| formula | symmetry | theory | remark | result |
|---|---|---|---|---|
| CaRu2Al3 | P4/mmm | PET-OMAD-S (machine-learned potential) | - | G<sub>Hill</sub> 71.35 GPa; isotropic Young's modulus in the Voigt–Reuss–Hill (VRH) scheme 175.1 GPa; second-order elastic constant C<sub>11</sub> 212.8 GPa; second-order elastic constant C<sub>12</sub> 80.47 GPa; second-order elastic constant C<sub>13</sub> 64.48 GPa; second-order elastic constant C<sub>33</sub> 141.7 GPa |
| Al2B5N6P | R3m | PET-MAD-S 1.6 (machine-learned potential) | - | G<sub>Hill</sub> 170.3 GPa; isotropic Young's modulus in the Voigt–Reuss–Hill (VRH) scheme 422.0 GPa; second-order elastic constant C<sub>11</sub> 470.0 GPa; second-order elastic constant C<sub>12</sub> 174.0 GPa; second-order elastic constant C<sub>13</sub> 106.2 GPa; second-order elastic constant C<sub>33</sub> 729.4 GPa |
| CdGeP<sub>2</sub> chalcopyrite | - | PET-OMAD-S (machine-learned potential) | - | G<sub>Hill</sub> 33.28 GPa; isotropic Young's modulus in the Voigt–Reuss–Hill (VRH) scheme 86.46 GPa; second-order elastic constant C<sub>11</sub> 105.4 GPa; second-order elastic constant C<sub>12</sub> 58.04 GPa; second-order elastic constant C<sub>13</sub> 56.42 GPa; second-order elastic constant C<sub>33</sub> 94.34 GPa |
| Al<sub>4</sub>N<sub>3</sub>P | No. 8 | DFT (PBEsol) | - | G<sub>Hill</sub> 81.70 GPa; isotropic Young's modulus in the Voigt–Reuss–Hill (VRH) scheme 208.1 GPa; ν (Hill average) 0.273; calculated Vickers hardness (empirical relation) 12.34 GPa; longitudinal acoustic velocity (polycrystalline average) 9.342 km/s; S-wave velocity of the polycrystalline material 5.217 km/s |
| VGaO<sub>4</sub> | No. 88 | DFT (PBEsol) | - | G<sub>Hill</sub> 26.36 GPa; isotropic Young's modulus in the Voigt–Reuss–Hill (VRH) scheme 66.18 GPa; second-order elastic constant C<sub>11</sub> 168.7 GPa; second-order elastic constant C<sub>12</sub> 100.6 GPa; second-order elastic constant C<sub>13</sub> 31.30 GPa |
| Pd<sub>7</sub>Co | No. 225 | EAM (force field) | - | G<sub>Hill</sub> 57.01 GPa; isotropic Young's modulus in the Voigt–Reuss–Hill (VRH) scheme 156.3 GPa; second-order elastic constant C<sub>11</sub> 245.8 GPa; second-order elastic constant C<sub>12</sub> 179.7 GPa; second-order elastic constant C<sub>44</sub> 82.12 GPa; ν (Hill average) 0.371 |
| AuIn<sub>4</sub>Sb<sub>5</sub> | No. 160 | PET-OMat-S (machine-learned potential) | - | G<sub>Hill</sub> 9.85 GPa; isotropic Young's modulus in the Voigt–Reuss–Hill (VRH) scheme 27.32 GPa; second-order elastic constant C<sub>11</sub> 60.10 GPa; second-order elastic constant C<sub>12</sub> 31.95 GPa; second-order elastic constant C<sub>13</sub> 29.43 GPa; second-order elastic constant C<sub>33</sub> 60.07 GPa |
| ordered Sn<sub>0.2</sub>Ge<sub>0.6</sub>Si<sub>0.2</sub> | No. 44 | PET-OMAD-S (machine-learned potential) | - | G<sub>Hill</sub> 30.96 GPa; isotropic Young's modulus in the Voigt–Reuss–Hill (VRH) scheme 79.49 GPa; ν (Hill average) 0.284; calculated Vickers hardness (empirical relation) 4.675 GPa; longitudinal acoustic velocity (polycrystalline average) 4.537 km/s; S-wave velocity of the polycrystalline material 2.493 km/s |
| InBa<sub>2</sub>AsO<sub>6</sub> | No. 225 | SevenNet-0 (machine-learned potential) | - | G<sub>Hill</sub> 74.23 GPa; isotropic Young's modulus in the Voigt–Reuss–Hill (VRH) scheme 186.9 GPa; second-order elastic constant C<sub>11</sub> 211.0 GPa; second-order elastic constant C<sub>12</sub> 88.66 GPa; second-order elastic constant C<sub>44</sub> 84.49 GPa; ν (Hill average) 0.259 |
| NiGe<sub>2</sub> | No. 225 | SevenNet-0 (machine-learned potential) | - | G<sub>Hill</sub> 17.26 GPa; isotropic Young's modulus in the Voigt–Reuss–Hill (VRH) scheme 48.98 GPa; second-order elastic constant C<sub>11</sub> 126.7 GPa; second-order elastic constant C<sub>12</sub> 87.20 GPa; second-order elastic constant C<sub>44</sub> 15.77 GPa; ν (Hill average) 0.419 |
| GaAuZr<sub>2</sub> | No. 139 | PET-OMat-S (machine-learned potential) | - | G<sub>Hill</sub> 28.54 GPa; isotropic Young's modulus in the Voigt–Reuss–Hill (VRH) scheme 79.16 GPa; second-order elastic constant C<sub>11</sub> 158.9 GPa; second-order elastic constant C<sub>12</sub> 77.26 GPa; second-order elastic constant C<sub>13</sub> 105.7 GPa; second-order elastic constant C<sub>33</sub> 162.3 GPa |
| BiNa<sub>2</sub>KBr<sub>6</sub> | No. 146 | MACE-MPA-0 (machine-learned potential) | - | G<sub>Hill</sub> 5.59 GPa; isotropic Young's modulus in the Voigt–Reuss–Hill (VRH) scheme 14.85 GPa; second-order elastic constant C<sub>11</sub> 22.38 GPa; second-order elastic constant C<sub>12</sub> 11.53 GPa; second-order elastic constant C<sub>13</sub> 10.78 GPa; second-order elastic constant C<sub>33</sub> 19.18 GPa |
| Zn<sub>2</sub>HgTe<sub>3</sub> | No. 20 | PET-OMat-S (machine-learned potential) | - | G<sub>Hill</sub> 18.64 GPa; isotropic Young's modulus in the Voigt–Reuss–Hill (VRH) scheme 48.22 GPa; ν (Hill average) 0.294; longitudinal acoustic velocity (polycrystalline average) 3.203 km/s; S-wave velocity of the polycrystalline material 1.731 km/s; Debye temperature Θ<sub>D</sub> from the average sound velocity 181.6 K |
| Cu<sub>2</sub>HfMg | No. 123 | PET-OMat-S (machine-learned potential) | - | G<sub>Hill</sub> 31.21 GPa; isotropic Young's modulus in the Voigt–Reuss–Hill (VRH) scheme 82.33 GPa; second-order elastic constant C<sub>11</sub> 84.63 GPa; second-order elastic constant C<sub>12</sub> 61.54 GPa; second-order elastic constant C<sub>13</sub> 72.52 GPa; second-order elastic constant C<sub>33</sub> 123.0 GPa |
| CuV<sub>5</sub> | No. 65 | PET-MAD-S 1.6 (machine-learned potential) | - | G<sub>Hill</sub> 45.05 GPa; isotropic Young's modulus in the Voigt–Reuss–Hill (VRH) scheme 123.7 GPa; ν (Hill average) 0.372; longitudinal acoustic velocity (polycrystalline average) 5.703 km/s; S-wave velocity of the polycrystalline material 2.572 km/s; Debye temperature Θ<sub>D</sub> from the average sound velocity 367.9 K |
| Ta<sub>2</sub>Hf<sub>3</sub>Sc | No. 189 | MACE-MPA-0 (machine-learned potential) | doubtful: the cell is unstable against strain in DFT | G<sub>Hill</sub> 30.99 GPa; isotropic Young's modulus in the Voigt–Reuss–Hill (VRH) scheme 85.74 GPa; second-order elastic constant C<sub>11</sub> 157.0 GPa; second-order elastic constant C<sub>12</sub> 120.5 GPa; second-order elastic constant C<sub>13</sub> 85.68 GPa; second-order elastic constant C<sub>33</sub> 205.5 GPa |